Ga3Al5N4As4 [No. 8] by r2SCAN meta-GGA => mean distance from the N site to its 4 nearest neighbours 1.980 Å
Ga4InN5 [No. 8] by HSE06 hybrid DFT => mean distance from the N site to its 4 nearest neighbours 1.992 Å
Al7P2N3Sb2 [No. 8] by r2SCAN meta-GGA => mean distance from the N site to its 4 nearest neighbours 1.969 Å
In3Ga4N6As [Cm] by r2SCAN meta-GGA => mean distance from the N site to its 4 nearest neighbours 2.076 Å